Computed values

A-lanthanum sesquioxide, H_{i}–Hf_{La} center, charge -1, spin 1/2, about Cs symmetry, nucleus: La with 7 O at 2.32 to 2.79 Å, 3.86 Å from the atom with the most spin, mean of 2 alike by r²SCAN on HSE06 geometries (remark: hardly checked against measurements for such a metal; a lower, rearranged state exists; the cell is far too small for this state; the orbital term is left out, and may be large; the isotropic part lacks core polarization) → isotropic ¹³⁹La hyperfine coupling a 19.7 MHz, axial ¹³⁹La hyperfine coupling b (A∥ = a + 2b) -0.40 MHz
hafnium(IV) oxide in Pca21, H_{i}–La_{Hf} center, charge +1, spin 1/2, about C1 symmetry, nucleus: La with 8 O at 2.25 to 2.91 Å and 1 H at 2.87 Å, part of the defect, 2.3 Å from the atom with the most spin by hybrid DFT (HSE06) (remark: a lower, rearranged state exists; the electron may be partly the host's own; the isotropic part lacks core polarization) → isotropic ¹³⁹La hyperfine coupling a 112 MHz, axial ¹³⁹La hyperfine coupling b (A∥ = a + 2b) 51.9 MHz
alpha-aluminum(III) oxide, La_{Al}–Ca_{Al} center, charge 0, spin 1/2, about C1 symmetry, nucleus: La with 10 O at 2.14 to 2.99 Å, part of the defect, 4.09 Å from the atom with the most spin by r²SCAN on HSE06 geometries (remark: the isotropic part lacks core polarization) → isotropic ¹³⁹La hyperfine coupling a 62.4 MHz, axial ¹³⁹La hyperfine coupling b (A∥ = a + 2b) 66.4 MHz